Calculated properties

When Ni3Si (Pm-3m) is measured, the formation enthalpy is -149 kJ/mol (298 K). We ran r2SCAN+D4 on Ni3Si (Pm-3m) and found that its E_form is -0.46 eV atom⁻¹.